1. diamond cubic Si [Fd-3m], Mg on Si's site, charge 0, spin 1, about C3v symmetry, nucleus: Si with 4 Si at 2.34 to 2.36 Å, 5.78 Å from the atom with the most spin, mean of 3 alike: DD-PBE0 on HSE06 geometries (remark: the isotropic part lacks core polarization) isotropic ²⁹Si hyperfine coupling a -1.75 MHz, axial ²⁹Si hyperfine coupling b (A∥ = a + 2b) -0.60 MHz
2. Ru(0001) surface with a 1/4 ML p(2×2) oxygen adlayer in hcp hollow sites, O atom (in O2Ru; bonded to Ru, and to Ru of the surface) of reacted RuO4 (split into O2Ru (on Ru) and 2 × O (on Ru)), adsorbate coverage of 0.99 per nm²: r²SCAN ΔSCF on r²SCAN+rVV10 geometries (remark: its lab check passed, but had no case like this; other products may be lower) core-level O 1s binding energy (from the Fermi level, calibrated to one measured line) 529.81 eV